compound	space group	system	theory	remark	result
Fe0.25Cd0.75Pt	P4/mmm	random alloy	r2SCAN	-	mean sizes of spin moments in atomic spheres (Fe) 3.45 μB; mean sizes of spin moments in atomic spheres (Pt) 0.13 μB
wurtz-stannite Ag2ZnSiS4	-	vacancy on the S sublattice, at (0, 0.39, 0.85) on Wyckoff site 2a, growth optimized to form this defect	r²SCAN with HSE06 band edges	-	formation energy with Fermi level in mid gap 1.68 eV
DyPtSb	F-43m, no. 216	self-trapped hole polaron	r2SCAN	no self-trapped carrier was found	trapping energy 0.00 eV
Mg2(BO3)F	Pnma, no. 62	vacancy on the F sublattice	DD-RSH-CAM	further charges may be stable	transition level above valence band (+1/0) 6.20 eV; transition level below conduction band (+1/0) 3.07 eV; transition level above valence band (0/-1) 7.05 eV; transition level below conduction band (0/-1) 2.22 eV
K2ZrGe2O7	C2/c, no. 15	substitutional Nb on the Zr site	r²SCAN with HSE06 band edges	-	unpaired electrons (charge +1) 0.00; unpaired electrons (charge 0) 1; unpaired electrons (charge -1) 0.00; unpaired electrons (charge -3) 0.00
CaZrSi2O7	C2, no. 5	substitutional P on the Si site	r²SCAN with HSE06 band edges	-	transition level above valence band (+1/0) 5.15 eV; transition level below conduction band (+1/0) 1.45 eV; transition level above valence band (-1/-2) 6.25 eV; transition level below conduction band (-1/-2) 0.34 eV; transition level above valence band (-2/-3) 6.45 eV; transition level below conduction band (-2/-3) 0.14 eV
ordered Mg0.2Hg0.8S	I-4m2, no. 119	neutral vacancy on the S sublattice, 2c position, (x, y, z) = (0, 0.5, 0.25), sulfur-rich environment	r²SCAN+rVV10	-	unrelaxed formation energy 2.08 eV; change of net moment 0.0 μB
B2 AuZn(110)	Pm-3m, no. 221	top layer AuZn, then AuZn	r2SCAN	-	tensile surface stress averaged over directions 3.1 N/m